{"compound": "Li4CaPbP2H2", "space_group": "Amm2", "system": "1 + 1 superlattice", "method": "LDA", "remark": "doubtful: it includes the strain energy of another functional's geometry", "formation energy [eV atom⁻¹]": -0.57}
{"compound": "Cd2Hg2SeTe3", "space_group": "P3m1, #156", "system": "SL with (m, n) = (4, 4)", "method": "r²SCAN", "formation energy [eV atom⁻¹]": -0.39}
{"compound": "WFePt2", "space_group": "P4/mmm, #123", "method": "HISS", "calculated bandgap energy [eV]": 0.00}
{"compound": "Rb2InGaAs2H2", "space_group": "P3m1, #156", "system": "SL with (m, n) = (1, 1)", "method": "PET-OMAD-S (machine-learned potential)", "bulk elastic modulus [GPa]": 29}
{"compound": "AgNi", "space_group": "Cmmm, #65", "method": "PBEsol+SOC", "net spin moment [μB/atom]": 0.18}
{"compound": "WRh2Co", "space_group": "Ama2, #40", "method": "r²SCAN+rVV10", "average DOS within approximately ±0.4 eV of the Fermi level [states/eV per atom]": 0.568, "degree of spin polarisation around E_F [%]": -6.41, "largest on-site spin moment [μB]": 1.400}
{"compound": "CaIrPtSiGe", "space_group": "Pmm2, #25", "system": "SL with (m, n) = (1, 1)", "method": "r²SCAN", "density ρ [g/cm^3]": 9.947, "avg. NN distance r_NN [Å]": 2.588, "cell length a [Å]": 4.149, "cell length b [Å]": 4.154, "length of lattice vector c [Å]": 10.23, "mean bond length at the Si site for 4-fold coordination [Å]": 2.437}
{"compound": "ZnSnAsP", "space_group": "P-4", "system": "2 + 2 superlattice", "method": "PBEsol", "calculated bandgap energy [eV]": 0.31}
{"compound": "Ba2Ag4Zn2SiGe", "space_group": "Pmm2", "system": "1 + 1 superlattice", "method": "HSE06", "volume [Å3/atom]": 23.4}
{"compound": "epsilon1-Cu3Ge", "method": "r²SCAN", "volume [Å3/atom]": 12.4}
{"compound": "SrCuAlN", "space_group": "P4/nmm, #129", "method": "PBEsol", "formation energy [eV atom⁻¹]": -0.54}
{"compound": "CsRbCaMgSb2", "space_group": "Pmm2", "system": "1 + 1 superlattice", "method": "r²SCAN", "volume [Å3/atom]": 39.0}
{"compound": "Lu2MnNi2", "space_group": "Immm", "method": "PBEsol+DMFT", "maximum long-time d-shell magnetic moment in the paramagnetic phase [μB]": 3.406, "maximum instantaneous local moment of a d shell [μB]": 3.571}
{"compound": "PtAuAg2", "space_group": "R-3m", "system": "1 + 1 superlattice", "method": "EAM (force field)", "elastic constant C44 [GPa]": 30.11, "isotropic Poisson ratio (VRH)": 0.377, "longitudinal sound velocity v_l (polycrystalline) [km s⁻¹]": 3.670, "aggregate shear-wave velocity V_S [km s⁻¹]": 1.631, "θ_D^el [K]": 217.2}
{"compound": "AgGa3As2Se2", "space_group": "P-4m2, #115", "method": "ωB97X", "calculated bandgap energy [eV]": 5.26}
{"compound": "LiMgYAg", "space_group": "Pmm2, #25", "system": "SL with (m, n) = (4, 4)", "method": "r²SCAN-L", "remark": "doubtful: it includes the strain energy of another functional's geometry", "formation energy [eV atom⁻¹]": -0.10}